Simulation summary

WIr8 in I4/mmm, (001) surface, 5.8 Å film / r2SCAN meta-GGA / E_vac − E_F: 5.28 eV
RhNi2Zn3 in P4/mmm, tetragonal, (101) slab, thickness t = 11.0 Å / HSE06 hybrid DFT / E_vac − E_F: 4.21 eV
Au4AgSn in C2/m, (010) surface, 13.2 Å film / HSE06 hybrid DFT / E_vac − E_F: 4.69 eV
Ti2VPd8 in C2/m, monoclinic, (001) slab, thickness t = 11.9 Å / DFT (PBEsol) / E_vac − E_F: 4.12 eV
Co2Pd3Ni in P3m1, trigonal, (11-20) slab, thickness t = 3.9 Å / HSE06 hybrid DFT / E_vac − E_F: 4.37 eV
Zr4In2N in I41/amd, tetragonal, (110) slab, thickness t = 7.8 Å / DFT (PBEsol) / E_vac − E_F: 3.56 eV
UPt in R-3m, rhombohedral, (11-20) slab, thickness t = 7.1 Å / PBEsol+SOC / E_vac − E_F: 3.73 eV
TaW in Fd-3m, cubic, (311) slab, thickness t = 3.9 Å / r2SCAN meta-GGA / E_vac − E_F: 3.77 eV
AuCu3Sn2Bi2 in P3m1, trigonal, (11-20) slab, thickness t = 8.6 Å / EV93 / E_vac − E_F: 3.85 eV
Cu3BiS4 in Pmn21, orthorhombic, (110) slab, thickness t = 9.9 Å / DFT (PBEsol) / E_vac − E_F: 4.92 eV
V3Mo, (100)-oriented film, ~9 Å thick ({100} of the parent cubic lattice) / HISS / E_vac − E_F: 3.62 eV
Mg6MnGa2, (10-10)-oriented film, thickness ≈ 14 Å, indices referred to the ordered cell, In substituted for the outermost Ga / DFT (PBEsol) / E_vac − E_F: 3.92 eV
HfCo6Zn5, (010)-oriented film, ~12 Å thick ({110} of the parent cubic lattice) / r2SCAN meta-GGA (remark: doubtful: a missing or small moment may come from starting with too little spin, or none) / E_vac − E_F: 4.69 eV
Ag2In, (001)-oriented film, ~12 Å thick ({0001} of the parent hexagonal lattice), outermost In replaced by Ga / DFT (PBEsol) / E_vac − E_F: 4.47 eV
Au4GaSnSb2 in I4/mmm, tetragonal, (100) slab, thickness t = 8.4 Å / DFT (PBEsol) / E_vac − E_F: 4.48 eV
Ge9C in Cm, monoclinic, (010) slab, thickness t = 5.8 Å / HSE06 hybrid DFT / E_vac − E_F: 4.92 eV
NbAuAl in P-6m2, hexagonal, (11-20) slab, thickness t = 10.9 Å / r2SCAN meta-GGA (remark: doubtful: the smearing may have much effect on the result) / E_vac − E_F: 4.63 eV
CoNiInSb in P21, monoclinic, (100) slab, thickness t = 4.9 Å / HSE12s (remark: doubtful) / E_vac − E_F: 4.31 eV
Ti3MoAl2 in P-3m1, trigonal, (10-10) slab, thickness t = 11.6 Å / DFT (PBEsol) / E_vac − E_F: 3.99 eV
Sc4Ni2ZnGa in R-3m, rhombohedral, (10-10) slab, thickness t = 3.9 Å / HSE06 hybrid DFT / E_vac − E_F: 3.31 eV
KTiS2 in R3m, (11-20) surface, 5.3 Å film / r2SCAN meta-GGA / E_vac − E_F: 3.02 eV
CoCrP2 in P21/m, (010) surface, 10.7 Å film / DFT-LDA / E_vac − E_F: 4.80 eV
TiCoGe, (10-10)-oriented film, thickness ≈ 10 Å, indices referred to the ordered cell, Mo substituted for the outermost Co / r2SCAN meta-GGA / E_vac − E_F: 4.17 eV
Ti2Co2NiSi4 in P-3m1, trigonal, (11-20) slab, thickness t = 7.6 Å / DFT-LDA / E_vac − E_F: 4.36 eV
AgSnMnTe3 in P21/m, monoclinic, (001) slab, thickness t = 9.3 Å / HISS (remark: doubtful) / E_vac − E_F: 5.21 eV
MnFe7 in I4/mmm, tetragonal, (100) slab, thickness t = 5.9 Å / vdW-DF2 (remark: doubtful) / E_vac − E_F: 4.73 eV
Au2Al, (001)-oriented film, ca. 11 Å thick, outermost gold exchanged for copper / HSE06 hybrid DFT / E_vac − E_F: 4.22 eV
PtPd5 in C2/m, monoclinic, (100) slab, thickness t = 4.5 Å / HSE06 hybrid DFT / E_vac − E_F: 5.28 eV
FePt2 in I4/mmm, (001) surface, 11.3 Å film / rVV10 / E_vac − E_F: 5.36 eV
orthorhombic FeS2, (100) slab, thickness t = 4.4 Å / DFT (PBEsol) / E_vac − E_F: 4.83 eV
Ag2InSe2S in Cc, monoclinic, (010) slab, thickness t = 18.7 Å / DFT-LDA / E_vac − E_F: 5.91 eV
Hf2TiRh3 in P4/mmm, tetragonal, (110) slab, thickness t = 8.7 Å / HSE06 hybrid DFT / E_vac − E_F: 4.14 eV